crystal, space group, system, theory, remark, result
orthorhombic osmium diboride, Pmmn, "neutral Os monovacancy (V_Os), supercell of 24 atoms", r²SCAN, -, average displacement of first-nearest-neighbor atoms away from the defect site -0.079 Å; maximum host-atom displacement 0.127 Å
Ti₄C₃N, R3̄m, "(112̄0) facet, film 7.6 angstroms in thickness", r²SCAN, doubtful: it includes the strain energy of another functional's geometry, surface formation energy 3.70 J/m²
tin(IV) oxide, P3₂21, "(0001) facet, film 6.3 angstroms in thickness", PBEsol, -, average distance from each atom to its closest neighbor 1.974 Å; vertical distance between the film's topmost and bottommost nuclei 3.143 Å; shortest interatomic distance 1.924 Å
SrPdCdGa₂, P4/nmm, "(110) facet, film 4.4 angstroms in thickness", PBEsol, -, surface formation energy 0.91 J/m²
InAlO₃, R3c, "substitutional Ge on the Al site (Ge_Al), sublattice concentration 1/8", PBEsol+D3(BJ), -, calculated maximum gap around the Fermi energy 1.899 eV; calculated energy of the lowest unoccupied state relative to the highest occupied state 0.000 eV
SnSi₃, C2/m, -, r²SCAN, -, minimum interatomic distance excluding H atoms 2.349 Å
GeS, -, "Sb substituting for Ge in a sheet, 12.5% Sb", PBEsol, doubtful, total magnetic moment per cell 0.333 Bohr magnetons; maximum spin magnetic moment on a single atom 0.041 Bohr magnetons
half-Heusler ScNiSb, F4̄3m, "(110) facet, film 14.9 angstroms in thickness", r²SCAN, doubtful: it includes the strain energy of another functional's geometry, surface formation energy 1.53 J/m²
B2 ruthenium monoaluminide, Pm3̄m, "(110) facet, film 12.6 angstroms in thickness", r²SCAN, -, average distance from each atom to its closest neighbor 2.571 Å; vertical distance between the film's topmost and bottommost nuclei 10.54 Å; shortest interatomic distance 2.564 Å
fcc elemental ruthenium, -, "neutral vacancy (V_Ru), 27-atom supercell, elemental reference states", GFN1-xTB (tight binding), -, formation enthalpy 0.67 eV
rutile germanium(IV) oxide, -, "(110) facet, film 15.6 angstroms in thickness", PET-MAD-S 1.6 (machine-learned potential), -, surface formation energy 1.17 J/m²
Bi₂Sb₂S₃Te₃, Cm, "(010) facet, film 4.1 angstroms in thickness", HSE06, -, conduction band minimum below the vacuum level 3.33 eV